DFT results

formula; symmetry; system; theory; remark; result
sapphire (Al2O3); -; carbon atom occupying an aluminum lattice site neighboring an aluminum vacancy (C_Al–V_Al), charge 0, spin 1, about C1 symmetry, nucleus: O with 3 Al at 1.87 to 1.94 Å, 9.36 Å from the atom with the most spin; HSE06; the ground state is unsure; "a_iso(¹⁷O) -25.6 MHz; ¹⁷O anisotropic hfi parameter (A∥ − a)/2 -60.9 MHz; oxygen-17 quadrupole coupling constant (QCC) -13.1 MHz; nuclear quadrupole coupling asymmetry η 0.19; spin-up minus spin-down electron count in the atom's Voronoi cell 0.784 electrons; s-projected spin magnetization within the atom's PAW sphere 0.012 electrons"
m-ZrO2; -; bismuth atom occupying a zirconium lattice site (Bi_Zr), charge 0, spin 1/2, about C1 symmetry, nucleus: O with 2 Zr at 2.03 to 2.14 Å and 1 Bi at 2.13 Å, 2.13 Å from the atom with the most spin; HSE06; this charge is never the stable one; "a_iso(¹⁷O) -42.2 MHz; ¹⁷O anisotropic hfi parameter (A∥ − a)/2 -19.5 MHz; oxygen-17 quadrupole coupling constant (QCC) -3.50 MHz; nuclear quadrupole coupling asymmetry η 0.34; spin-up minus spin-down electron count in the atom's Voronoi cell 0.112 electrons; s-projected spin magnetization within the atom's PAW sphere 0.006 electrons"
m-HfO2; -; bromine atom occupying an oxygen lattice site (Br_O), charge +2, spin 1/2, on the O site with 3 Hf at a mean 2.08 Å, about C1 symmetry, nucleus: O with 4 Hf at 2.17 to 2.28 Å, 4.89 Å from the atom with the most spin; DD-PBE0 on HSE06 geometries; this charge is never the stable one; "a_iso(¹⁷O) -7.05 MHz; ¹⁷O anisotropic hfi parameter (A∥ − a)/2 -4.39 MHz; oxygen-17 quadrupole coupling constant (QCC) -0.67 MHz; spin-up minus spin-down electron count in the atom's Voronoi cell 0.027 electrons"
B1 MgO; -; boron atom occupying a magnesium lattice site neighboring a titanium atom occupying a magnesium lattice site (B_Mg–Ti_Mg), charge +2, spin 1/2, about C1 symmetry, nucleus: O with 1 Ti at 2.01 Å and 4 Mg at 2.02 to 2.11 Å, 2.01 Å from the atom with the most spin; r2SCAN on HSE06 geometries; in a test radical the isotropic part was over 25% off the all-electron value; "a_iso(¹⁷O) 0.01 MHz; ¹⁷O anisotropic hfi parameter (A∥ − a)/2 -3.42 MHz"
HfZrO4; Pc; Al on Hf's site next to Ta on Hf's site, polar orthorhombic phase, Hf and Zr in alternate (001) planes, charge +1, spin 1/2, about C1 symmetry, nucleus: O with 1 Al at 1.96 Å, 1 Hf at 2.05 Å and 1 Zr at 2.19 Å, 2.41 Å from the atom with the most spin; r2SCAN on HSE06 geometries; in a test radical the isotropic part was over 25% off the all-electron value; "a_iso(¹⁷O) -38.1 MHz; ¹⁷O anisotropic hfi parameter (A∥ − a)/2 -29.4 MHz"